First-principles data

We ran DFT-r2SCAN on FeNiSb4 (No. 14) and found that its bulk modulus K is 87 GPa.
When the (110) facet of AlFe (No. 123) is calculated with DFT-r2SCAN, the electron work function is 4.5 eV.
We ran DFT-r2SCAN on the (102) facet of GeIn2N4Zn (No. 121) and found that its γ_surf is 1.7 J m-2.
When S3SbSc (No. 62) is calculated with r²SCAN+rVV10, the magnetic moment per atom is 0.0 μB/atom.
When the (20-25) facet of CoFe6 (No. 166) is calculated with DFT-r2SCAN, the γ_surf is 2.8 J m-2.
We ran DFT-r2SCAN on B2Cu2S3Se (No. 5) and found that its cell volume per atom is 15 Å3/atom.
When α-cristobalite O2Si (No. 92) is calculated with diffusion Monte Carlo on cohesion (with LDA's fixed nodes), the DMC cohesive energy is 6.50 eV per atom. Experimentally, it has a cohesive energy of 6.377 eV per atom (α-cristobalite, 0 K).
When the (11-20) facet of H6LiMnRb2 (No. 164) is calculated with DFT-r2SCAN, the γ_surf is 0.4 J m-2.